First-principles data

r2SCAN+D4 predicts that cadmium diarsenide (CdAs₂) (P-3m1) has a bulk modulus of 56 GPa. r2SCAN gives YAg₄Al₂ (I4/mmm) a phonon-limited resistivity at 300 K along the best direction in r2SCAN of 18.84 μΩ cm.